Calculated properties

1. NaZnAs (space group P63/mmc): hybrid DFT (HSE06) calculated band gap 1.25 eV
2. cubic caesium zirconium chloride (space group Fm-3m): HSEsol heat of formation -2.20 eV per atom [experiment: formation enthalpy = -1992 kJ/mol, or -2.294 eV/atom (298 K)]